Relaxed structures from a DFT study of Sn on Zn's site at the threading screw (c-type) dislocation in ZnO (P63mc)

They can include metastable forms and reference structures, such as a clean host or a free molecule. Learned potentials proposed many of the starting structures, and made any amorphous part.

The defect in the dipole's cell (O336SnZn335), relaxed in r2SCAN:
672
Lattice="17.7143 -19.567 2.6031 20.9673 19.567 -2.603 0 0 10.4225" pbc="T T T"
O 27.64 12.131 -1.479
O 18.021 12.126 -1.382
O 21.218 12.133 -1.253
O 24.435 12.13 -1.286
O 16.402 14.901 -1.341
Zn 14.754 10.234 -1.073
O 19.592 14.964 -1.13
O 22.821 14.951 -1.083
Zn 16.403 7.481 -0.865
Zn 27.69 10.253 -0.898
Zn 26.09 7.438 -0.766
Zn 17.998 10.249 -0.789
Zn 16.349 12.998 -0.838
O 21.216 17.758 -0.796
Zn 19.617 7.446 -0.674
Zn 21.225 10.248 -0.671
Zn 24.462 10.246 -0.707
Zn 26.077 13.045 -0.692
Zn 18.003 4.655 -0.593
Zn 22.858 7.445 -0.642
Zn 22.835 13.042 -0.581
Zn 19.593 13.052 -0.627
Zn 24.497 4.641 -0.539
Zn 21.245 4.657 -0.49
Zn 17.942 15.818 -0.486
Zn 21.203 15.827 -0.373
Zn 22.875 1.874 -0.246
O 35.662 1.901 -0.206
O 5.126 4.639 -0.103
Zn 1.878 0.895 0.125
Zn 5.114 0.884 0.111
O 8.306 4.758 0.086
Zn 14.591 -0.881 0.173
Zn 27.585 -0.87 0.173
Zn 8.315 0.84 0.197
Zn 37.315 0.892 0.188
O 32.344 1.897 0.162
O 9.774 2.114 0.174
O 34.057 4.68 0.294
Zn 34.016 0.942 0.372
O 9.995 7.438 0.408
Zn 16.342 -3.654 0.51
Zn 26.035 -3.683 0.502
Zn 6.728 3.656 0.507
O 11.597 10.235 0.546
O 11.448 -4.632 0.619
O 11.653 4.634 0.596
O 30.974 -4.655 0.67
Zn 30.819 -1.505 0.709
Zn 11.549 1.539 0.749
O 30.83 4.667 0.77
O 13.223 7.456 0.774
Zn 27.59 -6.606 0.914
Zn 29.141 -3.962 0.903
Zn 13.123 -3.573 0.855
Zn 9.834 3.911 0.925
Zn 8.283 6.564 0.851
O 29.247 7.458 0.946
O 14.81 10.279 0.908
Zn 32.51 3.631 1.013
O 8.27 -4.607 1.096
O 13.453 1.992 1.072
O 14.846 4.695 1.126
O 16.436 7.476 1.114
O 27.626 10.249 1.08
O 16.354 13.172 1.138
Zn 11.56 -6.482 1.25
O 32.736 -1.955 1.204
O 9.953 -1.709 1.206
O 27.657 4.609 1.217
Zn 11.547 6.514 1.208
O 26.04 7.436 1.213
O 18.01 10.313 1.19
Zn 30.858 -6.536 1.297
O 29.316 1.715 1.345
O 22.834 7.448 1.339
O 19.619 7.455 1.306
O 21.214 10.282 1.308
O 24.426 10.271 1.272
O 26.022 13.092 1.289
Zn 9.945 -9.304 1.4
O 5.085 -4.614 1.416
O 18.006 4.616 1.388
O 24.454 4.617 1.446
Zn 30.929 6.527 1.39
Zn 13.143 9.327 1.373
O 19.586 13.126 1.351
O 22.806 13.09 1.397
Zn 9.964 -3.685 1.513
O 21.226 4.626 1.491
Zn 14.719 12.135 1.549
O 17.912 15.949 1.488
Zn 8.34 -6.503 1.624
O 6.705 -1.812 1.589
O 16.362 1.772 1.649
O 26.046 1.814 1.623
Zn 29.349 3.705 1.627
Zn 13.16 3.825 1.646
Zn 14.767 6.585 1.644
Zn 29.3 9.329 1.558
O 21.168 15.893 1.605
Zn 32.424 -3.787 1.739
O 19.596 1.812 1.729
O 22.83 1.816 1.737
Zn 27.703 6.517 1.732
Zn 16.368 9.353 1.7
O 3.489 -1.814 1.76
O 35.706 -1.79 1.81
Zn 26.059 9.31 1.815
Zn 27.653 12.089 1.761
Zn 17.93 12.176 1.842
Zn 16.209 15.024 1.83
Zn 17.982 6.524 1.894
Zn 19.584 9.339 1.89
Zn 22.825 9.329 1.932
Zn 24.434 12.124 1.945
Zn 6.746 -3.743 2.014
O 21.175 -0.976 2.048
Zn 16.349 3.725 1.982
Zn 21.218 6.532 2.004
Zn 24.459 6.523 1.958
Zn 21.18 12.138 1.976
O 17.916 -0.989 2.067
O 24.398 -0.985 2.067
O 1.876 0.975 2.108
O 5.136 0.977 2.099
Zn 26.096 3.739 2.067
Zn 19.511 14.95 2.109
Zn 22.795 14.914 2.146
Zn 3.49 -3.74 2.189
O 14.556 -1.047 2.208
O 27.524 -1.005 2.159
O 8.363 1.01 2.199
O 37.307 0.983 2.172
Zn 19.597 3.738 2.165
Zn 22.844 3.738 2.183
O 19.566 -3.753 2.346
Zn 8.259 -0.927 2.282
Zn 11.059 -0.635 2.26
Zn 27.608 0.93 2.3
Zn 14.645 0.959 2.273
O 22.81 -3.762 2.357
Zn 33.993 -0.991 2.39
Zn 17.969 0.95 2.439
Zn 24.444 0.949 2.44
O 34.011 1.006 2.377
Zn 21.149 17.694 2.41
O 19.588 -14.919 2.457
O 21.197 -6.537 2.537
O 26.047 -3.777 2.497
O 16.317 -3.749 2.489
Zn 1.883 -0.955 2.518
Zn 5.119 -0.963 2.456
Zn 30.442 0.742 2.462
Zn 21.21 0.952 2.466
O 6.754 3.747 2.497
O 16.334 -14.901 2.567
O 17.969 -12.125 2.643
O 21.21 -12.129 2.603
O 19.587 -9.328 2.634
O 24.441 -6.559 2.628
O 17.963 -6.526 2.601
O 30.614 -1.17 2.581
Zn 37.326 -0.95 2.559
O 24.424 -12.101 2.716
O 22.815 -9.324 2.66
O 11.559 1.123 2.698
O 14.729 -12.097 2.843
O 26.065 -9.368 2.843
O 16.355 -9.328 2.761
O 14.722 -6.562 2.814
O 13.072 -3.79 2.844
Zn 16.286 -1.802 2.839
Zn 19.551 -1.831 2.78
Zn 22.776 -1.84 2.792
Zn 3.508 1.822 2.825
O 8.35 6.555 2.828
O 27.655 -6.61 2.891
O 29.214 -3.921 2.867
Zn 25.928 -1.855 2.922
Zn 6.725 1.817 2.923
O 9.958 3.842 2.877
Zn 17.978 -15.883 3.044
Zn 21.208 -15.895 3.009
O 13.104 -9.304 3.032
Zn 21.18 -4.634 3.041
Zn 35.719 1.811 2.987
O 32.438 3.725 3.005
O 9.988 9.301 3.002
Zn 24.39 -4.654 3.113
Zn 17.965 -4.619 3.108
Zn 28.896 -2.023 3.056
Zn 5.106 4.624 3.119
Zn 14.761 -15.873 3.248
Zn 19.596 -13.087 3.195
Zn 22.808 -13.097 3.233
O 11.479 -12.095 3.161
Zn 19.588 -7.446 3.219
Zn 22.792 -7.445 3.239
O 11.485 -6.497 3.23
Zn 9.829 1.913 3.226
O 11.609 6.486 3.19
Zn 16.377 -13.07 3.313
Zn 17.993 -10.269 3.307
Zn 21.197 -10.272 3.261
Zn 16.389 -7.449 3.349
O 30.913 -6.505 3.281
Zn 14.769 -4.662 3.313
Zn 24.391 -10.255 3.376
O 9.88 -9.299 3.378
Zn 25.983 -7.495 3.422
Zn 27.518 -4.732 3.415
Zn 13.189 -1.927 3.404
Zn 8.261 4.671 3.392
Zn 34.136 4.668 3.444
O 30.86 6.499 3.373
O 13.212 9.28 3.352
Zn 14.773 -10.238 3.502
O 9.754 -3.835 3.482
O 29.247 9.312 3.538
O 14.818 12.095 3.523
Zn 13.159 -13.039 3.576
Zn 27.641 -10.26 3.627
O 8.239 -6.543 3.604
Zn 32.676 1.881 3.56
O 13.158 3.586 3.615
O 29.236 3.71 3.626
O 14.804 6.456 3.618
Zn 9.93 7.432 3.627
Zn 29.234 -7.458 3.727
Zn 13.164 -7.433 3.653
O 32.318 -3.418 3.74
O 27.642 6.507 3.715
O 16.419 9.283 3.675
O 27.623 12.108 3.739
Zn 11.555 -10.239 3.816
Zn 11.538 -4.61 3.818
O 26.029 9.304 3.794
Zn 11.539 10.236 3.784
O 18.004 12.13 3.817
O 16.387 14.969 3.795
Zn 30.732 -4.666 3.903
Zn 11.487 4.632 3.851
O 18.018 6.464 3.873
O 24.445 6.465 3.94
O 19.619 9.299 3.868
O 22.829 9.301 3.912
O 24.43 12.135 3.924
Zn 9.944 -7.44 4.021
O 6.659 -3.65 4.003
O 11.336 -1.379 3.969
O 16.394 3.646 3.96
Zn 30.957 4.636 3.98
O 21.231 6.482 3.982
Zn 13.132 7.429 4.023
O 21.211 12.131 3.957
O 26.081 3.623 4.059
O 19.617 3.676 4.143
Zn 14.754 10.228 4.141
O 22.824 14.95 4.127
O 19.578 14.961 4.092
O 3.436 -3.677 4.169
O 22.845 3.669 4.163
Zn 29.317 7.452 4.163
O 8.162 -0.795 4.262
O 31.077 0.644 4.3
O 27.607 0.744 4.301
O 14.637 0.84 4.273
Zn 12.801 1.726 4.331
Zn 14.708 4.608 4.318
Zn 16.364 7.429 4.343
Zn 27.683 10.23 4.321
Zn 16.342 13.063 4.326
Zn 8.26 -4.757 4.38
Zn 9.546 -2.14 4.352
Sn 31.646 -1.483 4.441
O 5.038 -0.884 4.435
O 33.742 -0.847 4.424
O 17.957 0.891 4.416
O 21.21 0.89 4.445
O 24.435 0.857 4.425
Zn 17.977 10.249 4.408
O 21.239 17.747 4.391
O 1.813 -0.897 4.496
O 37.206 -0.889 4.533
Zn 28.93 2.079 4.511
Zn 27.686 4.713 4.456
Zn 19.598 7.442 4.532
Zn 26.07 7.455 4.45
Zn 21.213 10.245 4.537
Zn 24.451 10.253 4.504
Zn 26.073 13.051 4.519
Zn 5.081 -4.653 4.641
Zn 17.961 4.638 4.621
Zn 22.846 7.443 4.57
Zn 19.579 13.044 4.577
Zn 22.828 13.041 4.628
Zn 24.48 4.636 4.672
Zn 21.225 4.653 4.719
Zn 17.921 15.821 4.713
O 16.356 -1.872 4.827
O 19.604 -1.875 4.761
O 22.871 -1.887 4.774
O 3.51 1.865 4.807
Zn 16.263 1.857 4.782
Zn 21.202 15.818 4.827
Zn 6.662 -1.875 4.912
O 26.188 -1.894 4.899
Zn 35.489 -1.821 4.896
Zn 26.044 1.832 4.925
O 6.81 1.854 4.907
O 17.965 -15.812 5.025
O 21.216 -15.823 4.989
O 21.218 -4.656 5.021
O 29.573 -1.979 4.999
Zn 3.446 -1.883 4.994
Zn 19.576 1.875 4.951
Zn 22.829 1.868 4.971
O 35.656 1.871 4.981
O 24.484 -4.667 5.097
O 17.965 -4.646 5.088
O 5.152 4.632 5.101
O 14.719 -15.817 5.226
O 19.596 -13.039 5.173
O 22.834 -13.039 5.213
O 21.214 -10.243 5.239
O 19.592 -7.445 5.197
O 22.837 -7.443 5.217
O 10.139 1.871 5.156
O 16.348 -13.03 5.292
O 17.982 -10.254 5.284
O 16.377 -7.476 5.326
O 14.786 -4.761 5.292
Zn 17.988 -0.887 5.29
Zn 21.232 -0.903 5.281
Zn 24.498 -0.917 5.313
Zn 1.883 0.894 5.335
Zn 5.144 0.886 5.327
O 24.448 -10.238 5.352
O 26.081 -7.469 5.398
O 27.749 -4.676 5.385
O 13.324 -2.112 5.377
Zn 27.873 -0.948 5.395
Zn 14.787 -0.841 5.393
Zn 8.487 0.88 5.403
Zn 37.315 0.893 5.402
O 8.411 4.639 5.361
O 34.151 4.817 5.419
Zn 17.984 -17.732 5.464
O 14.729 -10.224 5.48
O 32.657 2.235 5.517
O 13.109 -13.004 5.55
O 13.097 -7.443 5.636
Zn 19.601 -3.676 5.581
Zn 22.836 -3.694 5.587
Zn 34.079 0.881 5.582
O 10.009 7.43 5.606
Zn 19.603 -14.939 5.689
O 29.333 -7.483 5.706
Zn 16.366 -3.657 5.702
Zn 26.068 -3.697 5.741
Zn 6.746 3.654 5.737
Zn 16.382 -14.931 5.805
Zn 21.208 -12.122 5.836
O 11.494 -10.244 5.797
Zn 17.995 -6.475 5.828
Zn 21.209 -6.483 5.773
O 11.441 -4.632 5.815
O 11.64 4.632 5.823
O 11.602 10.231 5.763
Zn 17.999 -12.129 5.878
Zn 19.602 -9.3 5.868
Zn 22.809 -9.295 5.899
Zn 24.434 -6.492 5.869
O 30.97 -4.705 5.87
Zn 24.402 -12.108 5.964
Zn 16.403 -9.323 5.995
O 9.873 -7.45 6.004
Zn 11.548 -1.53 5.958
O 30.806 4.682 5.968
Zn 8.336 6.482 6.047
O 13.21 7.43 5.999
Zn 14.785 -12.104 6.062
Zn 26.037 -9.324 6.077
Zn 14.811 -6.564 6.067
Zn 27.657 -6.522 6.108
Zn 13.261 -3.908 6.132
Zn 29.303 -3.661 6.102
Zn 9.964 3.578 6.069
O 29.232 7.488 6.143
O 14.814 10.241 6.119
Zn 30.972 1.582 6.17
Zn 13.165 -9.31 6.261
O 9.642 -1.987 6.293
Zn 32.64 4.008 6.315
O 14.825 4.609 6.291
O 16.422 7.434 6.319
O 27.641 10.293 6.299
O 16.445 13.026 6.308
Zn 11.568 -12.112 6.403
Zn 11.549 -6.51 6.432
O 8.25 -4.687 6.355
O 32.104 -1.786 6.413
O 13.147 1.714 6.399
O 29.076 1.983 6.406
O 27.637 4.682 6.433
Zn 11.53 6.486 6.445
O 26.033 7.467 6.429
O 18.031 10.242 6.387
O 19.63 7.43 6.512
O 22.844 7.438 6.55
O 21.231 10.263 6.518
O 24.434 10.28 6.482
O 26.046 13.107 6.498
Zn 9.95 -9.318 6.607
Zn 30.846 -6.537 6.551
O 5.084 -4.607 6.621
O 18.011 4.613 6.604
Zn 30.91 6.565 6.585
Zn 13.143 9.304 6.582
O 19.623 13.085 6.559
O 22.832 13.086 6.607
Zn 13.131 3.691 6.709
O 21.242 4.613 6.7
O 24.47 4.603 6.652
Zn 14.754 12.103 6.734
O 18.016 15.921 6.704
Zn 32.406 -3.707 6.829
O 16.395 1.812 6.778
Zn 14.753 6.506 6.817
Zn 29.307 9.354 6.772
O 21.232 15.89 6.807
Zn 8.329 -6.577 6.872
Zn 9.938 -3.818 6.868
O 6.733 -1.768 6.883
O 35.721 -1.801 6.891
O 19.616 1.809 6.933
O 26.12 1.755 6.899
Zn 16.371 9.312 6.9
O 3.498 -1.81 6.975
O 22.865 1.799 6.953
Zn 29.315 3.848 7.004
Zn 27.693 6.575 6.976
Zn 26.074 9.342 7.031
Zn 17.985 6.52 7.103
Zn 19.611 9.307 7.103
Zn 22.845 9.319 7.142
Zn 18.002 12.082 7.059
Zn 16.427 14.798 7.1
Zn 6.745 -3.721 7.213
Zn 16.35 3.742 7.203
Zn 21.231 6.518 7.214
Zn 24.471 6.511 7.168
Zn 21.222 12.114 7.189
Zn 24.466 12.132 7.156
O 17.968 -0.981 7.278
O 21.236 -0.981 7.262
O 24.516 -1.004 7.29
O 1.882 0.976 7.318
O 5.159 0.99 7.31
Zn 26.117 3.711 7.265
Zn 19.609 14.901 7.309
O 17.953 -17.695 7.448
Zn 3.492 -3.738 7.403
O 27.91 -1.08 7.399
O 14.741 -1.007 7.393
O 8.524 1.046 7.437
O 37.293 0.983 7.394
Zn 19.607 3.735 7.369
Zn 22.86 3.726 7.395
Zn 22.851 14.907 7.358
Zn 8.456 -0.96 7.505
Zn 12.03 0.655 7.457
Zn 14.839 0.931 7.475
O 22.852 -3.766 7.565
O 19.599 -3.748 7.56
Zn 27.806 0.925 7.552
Zn 17.986 0.961 7.635
O 34.067 1.083 7.573
Zn 21.274 17.676 7.647
O 19.601 -14.922 7.669
O 26.106 -3.781 7.714
O 16.344 -3.747 7.692
Zn 1.895 -0.955 7.728
Zn 5.129 -0.95 7.68
Zn 37.386 -0.96 7.738
Zn 31.505 -0.54 7.658
Zn 21.232 0.949 7.675
Zn 24.485 0.936 7.671
O 6.766 3.746 7.716
O 16.349 -14.905 7.784
O 21.227 -12.135 7.815
O 19.601 -9.329 7.846
O 17.98 -6.525 7.808
O 21.217 -6.538 7.75
O 24.461 -6.548 7.845
Zn 34.529 -0.731 7.841
O 17.984 -12.125 7.856
O 24.466 -12.141 7.938
O 22.837 -9.335 7.875
O 11.546 -1.108 7.899
O 14.769 -12.049 8.039
O 16.375 -9.312 7.971
O 14.747 -6.549 8.044
Zn 19.603 -1.824 7.992
Zn 22.858 -1.841 7.991
Zn 26.14 -1.836 8.045
Zn 3.523 1.826 8.03
O 8.364 6.559 8.021
O 26.078 -9.363 8.052
O 27.696 -6.599 8.08
O 13.14 -3.837 8.084
O 29.355 -3.831 8.08
Zn 16.38 -1.816 8.112
O 30.933 1.18 8.124
Zn 6.796 1.8 8.072
O 10.015 3.791 8.057
Zn 21.225 -15.895 8.218
O 13.11 -9.291 8.24
Zn 35.77 1.916 8.243
O 9.983 9.298 8.214
Zn 17.989 -15.884 8.256
Zn 17.997 -4.62 8.308
Zn 21.217 -4.632 8.252
Zn 24.443 -4.638 8.34
O 32.507 3.902 8.258
Zn 5.117 4.612 8.34
Zn 14.753 -15.874 8.412
Zn 19.609 -13.089 8.407
Zn 22.826 -13.104 8.447
O 11.489 -12.077 8.384
Zn 22.817 -7.45 8.449
Zn 19.605 -7.446 8.428
O 11.487 -6.478 8.415
Zn 13.272 -1.905 8.419
O 11.606 6.497 8.426
Zn 16.385 -13.068 8.517
Zn 18.005 -10.269 8.52
Zn 21.212 -10.274 8.472
O 30.929 -6.519 8.531
Zn 8.317 4.661 8.529
Zn 24.418 -10.279 8.579
O 9.883 -9.271 8.588
Zn 26.021 -7.479 8.616
Zn 16.416 -7.443 8.576
Zn 14.839 -4.663 8.598
Zn 27.642 -4.698 8.555
Zn 29.251 -1.968 8.62
Zn 9.896 1.929 8.621
O 30.847 6.527 8.564
O 13.211 9.297 8.561
Zn 14.791 -10.203 8.717
Zn 32.636 2.003 8.67
O 13.335 3.839 8.679
Zn 34.217 4.731 8.749
O 14.826 12.098 8.717
Zn 13.212 -12.947 8.802
Zn 27.645 -10.273 8.836
O 8.295 -6.447 8.847
O 32.671 -3.816 8.788
O 9.945 -3.574 8.837
O 14.852 6.545 8.797
Zn 9.926 7.431 8.848
O 29.246 9.316 8.75
Zn 13.168 -7.419 8.853
O 16.434 9.32 8.88
Zn 11.556 -10.213 9.031
Zn 29.246 -7.46 8.951
O 29.307 3.606 8.966
Zn 11.552 4.612 9.021
O 27.663 6.465 8.953
O 26.042 9.298 9.009
Zn 11.534 10.232 8.99
Zn 11.614 -4.623 9.069
Zn 30.895 -4.632 9.094
O 18.033 6.479 9.085
O 24.451 6.47 9.147
O 19.631 9.3 9.083
O 22.836 9.303 9.122
O 6.708 -3.643 9.191
O 31.108 -1.446 9.234
O 11.751 1.385 9.173
O 26.081 3.649 9.244
O 16.426 3.651 9.193
Zn 30.962 4.681 9.221
O 21.242 6.484 9.193
Zn 13.146 7.441 9.214
Zn 9.966 -7.417 9.255
O 19.641 3.677 9.349
O 3.485 -3.677 9.382
O 22.859 3.676 9.373
Zn 29.314 7.459 9.391
Zn 8.398 -4.598 9.546
O 8.475 -0.841 9.503
O 14.919 0.796 9.456
O 27.819 0.834 9.547
Zn 6.734 -7.419 9.57
Zn 10.322 -1.719 9.558
O 18.041 0.881 9.614
O 24.498 0.884 9.647
Zn 13.541 2.145 9.55
Zn 14.83 4.761 9.573
Zn 32.931 -2.141 9.686
O 1.903 -0.896 9.706
O 5.15 -0.892 9.656
O 37.38 -0.884 9.714
O 34.303 -0.771 9.725
O 21.252 0.892 9.654
Zn 29.628 1.743 9.668
Zn 27.744 4.622 9.658
Zn 5.143 -4.636 9.854
Zn 6.848 -1.855 10.014
O 19.558 -1.874 9.973
O 22.808 -1.889 9.97
O 26.031 -1.908 10.024
O 3.496 1.87 10.011
O 16.266 -1.857 10.096
O 6.742 1.869 10.061
Zn 16.424 1.874 10.098
Zn 26.174 1.854 10.051
O 17.972 -15.812 10.237
O 21.222 -15.819 10.197
O 21.189 -4.655 10.23
Zn 3.54 -1.881 10.201
Zn 19.633 1.882 10.17
O 24.439 -4.673 10.318
O 17.929 -4.638 10.291
Zn 35.823 -1.919 10.28
O 14.729 -15.756 10.404
O 22.83 -13.052 10.424
O 19.593 -13.035 10.385
O 21.203 -10.246 10.45
O 22.815 -7.451 10.426
O 19.572 -7.438 10.408
O 12.931 -1.871 10.351
O 16.354 -13.005 10.498
O 17.968 -10.231 10.497
O 27.602 -4.813 10.53
Zn 17.935 -0.888 10.506
Zn 21.189 -0.9 10.488
Zn 24.417 -0.903 10.502
O 24.429 -10.259 10.554
O 26.032 -7.519 10.593
O 16.335 -7.427 10.551
O 14.673 -4.638 10.567
O 29.034 -2.157 10.582
Zn 17.991 -17.732 10.675
O 14.728 -10.199 10.694
O 13.133 -12.965 10.778
O 13.08 -7.428 10.832
Zn 19.575 -3.676 10.788
Zn 22.806 -3.687 10.797
Zn 19.611 -14.936 10.9
O 29.315 -7.475 10.934
Zn 16.404 -14.902 11.007
Zn 21.21 -12.124 11.047
O 11.491 -10.226 11.008
Zn 17.98 -6.464 11.046
Zn 21.195 -6.482 10.98
Zn 18.004 -12.109 11.088
Zn 19.598 -9.293 11.078
Zn 22.803 -9.302 11.104
Zn 24.416 -6.5 11.067
Zn 24.406 -12.13 11.161
Zn 16.393 -9.281 11.208
O 9.881 -7.432 11.23
Zn 14.809 -12.068 11.29
Zn 26.014 -9.36 11.287
Zn 14.754 -6.477 11.262
Zn 13.161 -9.285 11.474
Zn 11.561 -12.096 11.604
O 17.956 -17.689 12.654
